[r2SCAN+rVV10] Ag2InSbO6 (P1): ρ = 6.91 g/cm^3, ΔE vs. competing phases = 111 meV atom⁻¹, cohesive energy Ec = 3.93 eV per atom
[r2SCANh] LiMoS2 (P-1): calculated smallest direct gap = 1.65 eV, ρ = 4.53 g/cm^3, ΔE vs. competing phases = 15 meV atom⁻¹
[r2SCAN+rVV10] Ti2GeO6 (P321): formation energy per atom = -2.86 eV per atom
[r2SCAN+U] brownmillerite-type La2Co2O5: formation energy per atom = -2.62 eV per atom
[r2SCAN meta-GGA] AlNb4O10 (P42/mnm): modulus of rigidity (G) = 107 GPa, Young's modulus of elasticity = 280 GPa
[r2SCAN meta-GGA] Na2AgNiF6 (P21/c): total magnetic moment per atom = 0.00 μB/atom
[r2SCAN+rVV10] nickel monophosphide (NiP) (P63/mmc): ρ = 6.10 g/cm^3, cohesive energy Ec = 4.67 eV per atom, DOS(EF) = 0.335 per eV per atom
[r2SCAN meta-GGA] LiScSi (F-43m): cell volume per atom = 20.6 Å3/atom
[r2SCAN meta-GGA] LiMnCuGa (F-43m): compression modulus = 89 GPa
[HSE06 hybrid DFT] Fe2GeO5 (Pbam): calculated smallest direct gap = 3.74 eV, ρ = 4.41 g/cm^3
[r2SCAN meta-GGA] SrMg3In (I4/mmm): total magnetic moment per atom = 0.00 μB/atom
[the RPA on formation and cohesion (on r2SCAN's orbitals)] Ca5TeS4 (R-3m): RPA formation energy = -2.31 eV per atom, E_coh (RPA) = 4.40 eV per atom
[r2SCAN+rVV10] Cr2SnSe5 (C2/m) (remark: the magnetic order is undecided): maximum on-site magnetic moment = 2.87 μB, magnitude of the spin polarization at the Fermi level = 0.00 %, energy by which FM order is favored over the best competing order = -3 meV per magnetic atom
[r2SCAN meta-GGA] BaTaCu2As3 (Pnma): ρ = 7.83 g/cm^3, cohesive energy Ec = 4.37 eV per atom, DOS(EF) = 0.157 per eV per atom
[r2SCAN meta-GGA] Hf2NbO6 (P21/c): maximum on-site magnetic moment = 0.32 μB, volume magnetization μ0M = 0.00 T, energy by which FM order is favored over the best competing order = -36 meV per magnetic atom
[r2SCAN meta-GGA] VRhGa2 (P4/mmm): cell volume per atom = 14.1 Å3/atom
[HSE06 hybrid DFT] Y2CuO4 (P21/c): total magnetic moment per atom = 0.00 μB/atom
[r2SCAN meta-GGA] Zr2W3B3 (P21/m): formation energy per atom = -0.55 eV per atom
[r2SCAN+rVV10] Mg5SiP2 (C2/c): formation energy per atom = -0.55 eV per atom
[r2SCAN meta-GGA] K4BN2Cl (Cmmm): ρ = 2.12 g/cm^3, ΔE vs. competing phases = 72 meV atom⁻¹, cohesive energy Ec = 3.47 eV per atom
[r2SCAN meta-GGA] Co2Pd3Ge3 (P63/mcm): ρ = 9.89 g/cm^3, ΔE vs. competing phases = 90 meV atom⁻¹, cohesive energy Ec = 4.42 eV per atom, DOS(EF) = 0.30 per eV per atom
[DD-RSH-CAM] aluminium phosphate (AlPO4) (C2/m): calculated difference between the lowest direct and fundamental band gaps (E_dir − Eg) in DD-RSH-CAM = 0.00 eV
[r2SCAN+rVV10] NiTi2Te5 (P63/mmc): cell volume per atom = 24.6 Å3/atom
[DFT (PBEsol)] YFeSi (Pnma): ρ = 5.96 g/cm^3, ΔE vs. competing phases = 76 meV atom⁻¹, DOS(EF) = 1.06 per eV per atom